G0W0 from r²SCAN run on Pd-Ag-Au compound Pd2AgAu (R3m) finished: inelastic lifetime τ of 2 eV electrons in the G0W0 approximation = 9.2 fs, G0W0 electron inelastic scattering length at 2 eV = 11.9 nm, G0W0 electron inelastic scattering length at 5 eV = 2.8 nm, G0W0 hole lifetime at 2 eV = 1.8 fs, inelastic scattering length of holes at 2 eV in the G0W0 approximation = 0.4 nm
r²SCAN+rVV10 run on Sc4MgIn3 (Pmma), (010) surface finished: surface energy = 1.4 J/m2
DFT (r2SCAN) run on lead tin oxide (Pb3SnO8) (Immm) finished: magnetic moment per atom = 0.0 μ_B/atom
DFT (r2SCAN) run on MgAl10O16 (Cm) finished: bulk modulus B0 = 207 GPa
r²SCANh run on Mg3Fe3(PO4)4 (P1) finished: maximum local magnetic moment = 3.36 μ_B, μ_0M_s = 0.00 T, energy gain of the FM state over the most stable alternative spin configuration = -2 meV per magnetic atom
Boltzmann equation in r²SCAN run on LuInO3 (P63cm) finished: off-diagonal share of the lattice thermal conductivity at 300 K from r2SCAN Boltzmann transport = 5.05 %, ratio of largest to smallest principal lattice thermal conductivity at 300 K from the phonon Boltzmann equation at the r²SCAN level = 1.21, lattice contribution to the thermal conductivity along the least conducting axis at 300 K, calculated by solving the BTE with the r²SCAN functional = 8.84 W/m·K, average frequency-normalised phonon linewidth at 300 K (Boltzmann transport, r2SCAN) = 2.06 %, Tr(κL)/3 (r2SCAN, T = 300 K) = 9.46 W/m·K
DFT (r2SCAN) run on yttrium niobium oxide (YNb3O9) (Pmc2_1), (210) face finished: E_vac − E_VBM = 6.7 eV
DFT (r2SCAN) run on calcium uranium oxide (Ca2UO5) (C2/c) finished: magnetic moment per atom = 0.0 μ_B/atom